Calculated properties

| formula | symmetry | case | functional | remark | result |
|---|---|---|---|---|---|
| vanadium disilicide | P6_222, no. 180 | off-center substitutional O at the V site | r²SCAN | - | defect relaxation volume (243-site supercell) 3.3 Å3; d_min(defect–Si) 1.74 Å; O defect-atom offset from the site center, Δr 1.24 Å; net atomic charge of the O defect atom from Bader analysis -1.77 e |
| O vacancy in the vicinity of the a-InGaZnO4/a-SiO2 interface | - | a-SiO2 side, 1.6 Å from interface 1, local coordination 2 Si + 1 Zn, Fermi level at the valence band maximum of a-InGaZnO4, O2 molecule reference | r²SCAN | one site in one model; a nearby site is lower; a lower state of another sort isn't counted; not checked against measurements | formation energy (q = +1) 5.34 eV |
| the gas-phase reaction SnMe(NMe2)3 + NH3 → Sn(NH2)(NMe2)3 + CH4 | - | - | CCSD(T)//PBE0-D3(BJ) | not checked against measurements; the barrier from the reactants' complex may be much higher | apparent enthalpy barrier of the single step at 298 K, relative to infinitely separated reactants 168.1 kJ/mol |
| silicon (100)-(2×1) with a single chlorine on each dimer atom | - | etch step (*Si)2(*SiCl)GeCl + HCl(g) → (*Si)(*SiCl)GeCl2 + *SiH (HCl breaking the Ge-Si back bond; Ge in place of the reacting Si atom), cell area 1.18 nm² | r2SCAN+rVV10 | - | germanium-chlorine distance in the transition-state geometry, for the bond that forms 3.01 Å; silicon-hydrogen distance in the transition-state geometry, for the bond that forms 1.68 Å; r(Cl-H) at the TS, bond broken 1.83 Å; r(Ge-Si) at the TS, bond broken 2.77 Å; lower bound on the imaginary frequency of the transition state 486 cm-1 |
| monoclinic (P21/c) HfO2 with La on 6.25% of the cation sites, Gd on 6.25% of the cation sites and compensating vacancies on 3.12% of the O sites | - | stress-free, one quasi-random Hf28La2Gd2O62 cell | r2SCAN+rVV10 | not checked against measurements | tr(ε∞)/3 4.54 |
| amorphous HfO2 surface bearing 6.7 OH groups per nm² | - | reaction [I]* + HfCl4 → Cl* + [I]HfCl3* at a full inhibitor layer of iodoethane (bound by EtI → C2H5* + I*; 1.7 per nm²), less one molecule per cell,, supercell area of 1.19 nm² | optB88-vdW//r2SCAN+rVV10 | not checked against measurements; in the adsorbed product the ligand only bridges to the surface; one patch of a glass that a learned potential made | reaction energy to the adsorbed products, relative to the separated reactants -1.73 eV |
| HCl adsorbed on fluorinated MgO(111), with 13.1 bridging F per nm² | - | molecular adsorption, coverage 1.09 nm⁻² | r2SCAN+rVV10 | - | Q_Bader(adsorbate), net 0.00 e; VL shift upon adsorption 0.41 eV |
| O dangling bond (back-bonded to two Hf atoms) with added H near the amorphous HfO2/monolayer WSe2 interface | - | d_int = 1.1 Å (in a-HfO2, from interface #1) | HISS | one site in one model; shallow levels aren't counted; a lower structure may be missing | most stable charge state from VBM to CBM of ML WSe2 0.00 e |
| molybdenum disilicide | - | [1-11] step on the (110) surface, C11b structure, unreconstructed, one layer high, from the vicinal (4 3 -1) surface with terraces 13.7 Å wide, third lowest-energy edge termination in PBEsol at midway chemical potentials, whose least coordinated atom is Mo with 5 neighbours, with 1 fewer Si atom per period than the crystal and its terraces would have | RPBE on rescaled PBEsol geometries | the same calculation in r2SCAN+rVV10 missed its lab check | step-edge formation energy per repeat (Δμ at the centre of the window between the elemental limits) 1314 meV; formation energy per unit length of step edge (chemical potentials centered between the pure-element bounds) 288.0 meV/Å; step formation energy per period in the Mo-rich limit (μ_Mo of pure Mo) 964 meV; step formation energy per period in the Si-rich limit (μ_Si of pure Si) 1663 meV |
| CH3CNHCH3_ads on rhodium (111) | - | - | RPBE//rev-vdW-DF2 | the same calculation in rev-vdW-DF2 missed its lab check | formation energy referenced to gas-phase CH4, NH3 and H2 3.31 eV |
| rhodium aluminide | Pm-3m, no. 221 | O_{i} migration, p(O2) = 1 bar, dilute-solution approximation, compound formation neglected | PBEsol + harmonic transition-state theory on rescaled r2SCAN geometries and vibrations | not checked against measurements | base-10 logarithm of the permeability in atoms per meter per second at 100 °C 10.9; base-10 logarithm of the permeability in atoms per meter per second at 400 °C 14.1; base-10 logarithm of the permeability in atoms per meter per second at 800 °C 15.7 |
| aqueous conversion of [MoCl(OH)4(H2O)]⁻ (distorted octahedral, triplet) to [MoOCl(OH)2(H2O)]⁻ (trigonal bipyramidal, singlet) | - | any H2O consumed or released counted as liquid water | LC-ωPBE-D3(BJ)/SMD//B3LYP-D4 with no outer waters | not checked against measurements | standard Gibbs energy change (ΔG°, 25 °C) 30.4 kJ/mol |
| the gas-phase dissociative ionization e⁻ + InHI2 → InHI⁺ + I + 2 e⁻ | - | - | ωB97M-V//ωB97X-D3(BJ) | not checked against measurements | 0 K thermochemical limit for the reaction 9.79 eV |
| Ru3ScC | Pm-3m, no. 221 | - | PBEsol | not checked against measurements | ρλ at constant λ 12.2 ×10⁻¹⁶ Ω m² |
| RuAl(100)-Al surface carrying an atomic Ru adlayer | - | A = 1.07 nm² | r2SCAN+rVV10//rev-vdW-DF2 | not checked against measurements | adsorbate formation energy averaged over the layer, 0.9 nm⁻², taking Ru(s) as the zero of energy for Ru 1.83 eV |
| bare amorphous InGaZnO4 | - | N atom (bonded to 2 C and Hf) of intact adsorbed Hf(NMe2)4, coverage 0.86 per nm² | PBEsol ΔSCF on r2SCAN+rVV10 geometries | not checked against measurements; one small patch, and a learned potential made the glass; partly dissociated, with a bond stretched by over 18% | N 1s CLS vs. the N site with one Hf and 2 C as bonded neighbours in gas-phase TDMAHf 0.63 eV |
| gas-phase dissociative ionization e⁻ + LaCl3(SMe2) → LaCl2(SMe2)⁺ + Cl + 2 e⁻ | - | - | PBE0-D3(BJ)//ωB97X-D3(BJ) | not checked against measurements | 0 K thermochemical limit for the reaction 10.56 eV |
| H transfer to the surface, SiH2OC(CH3)(CHC(CH3)(O))* → SiHOC(CH3)(CHC(CH3)(O))* + H*, on Mo(111) | - | - | harmonic transition-state theory on optB88-vdW//rev-vdW-DF2 | the same calculation in rev-vdW-DF2 missed its lab check on barriers | decadic logarithm of the forward rate coefficient in s⁻¹ at 200 °C 11.0; decadic logarithm of the forward rate coefficient in s⁻¹ at 300 °C 11.4; decadic logarithm of the forward rate coefficient in s⁻¹ at 400 °C 11.7; log10 of the site-normalized backward rate constant in s⁻¹ at unit coverages, 300 °C 8.7 |
| Hf(NEtMe)4 adsorbed on bare Pt(111) | - | molecular adsorption, coverage 0.60 nm⁻² | rev-vdW-DF2 | - | shortest bond from adsorbate Hf to surface Pt 2.84 Å |
| dissociative electron attachment to gas-phase SeCl(NCO) yielding Se(NCO)⁻ + Cl | - | - | B2GP-PLYP-D3(BJ)//ωB97X-D3(BJ) | not checked against measurements | 0 K thermochemical limit for the reaction -0.15 eV |
| electron attachment to an isolated Ti(SiCl3)Cl3 molecule with dissociation into neutral TiCl3 and the SiCl3⁻ anion | - | - | B2GP-PLYP-D3(BJ)//ωB97X-D3(BJ) | not checked against measurements | 0 K thermochemical limit for the reaction -0.85 eV |
| a 2-atom In cluster on TiN(111), with a full layer of O in the places of the next N | - | lowest form found, unreacted with the surface | r2SCAN+rVV10 | this method missed its lab check; an idealized termination | energy gain per atom on clustering of isolated adatoms (positive if clustering is favorable) -0.12 eV; dissociation energy for loss of one atom as an isolated adatom -0.24 eV; binding energy per atom relative to free atoms (positive = bound) 2.65 eV |
| transition state in the aqueous oxidation of the Si-H bond of SiH(SiH3)2-H (a cluster model of silicon) by H2O2 with HCl | - | 3 further explicit waters, etchant at 1 mol/L, its parts already together, one-step oxidation; at this point: Si-O forms, H-O forms, Si-H breaks, O-O breaks and H transfer | B3LYP-D4/C-PCM | - | Si–H distance to the leaving group 1.577 Å; imaginary frequency (absolute value) 804 cm-1; forming Si–O bond distance 2.936 Å; ∠(forming bond, bond to LG) 11 deg |
| polar orthorhombic (Pca21) ZrO2 with Nb on 6.25% of the cation sites and N on 3.12% of the anion sites | - | zero external stress, random alloy modelled by one Zr30Nb2O62N2 SQS | PBEsol | not checked against measurements | bulk modulus (Voigt–Reuss–Hill average) 205 GPa; VRH shear modulus 103 GPa |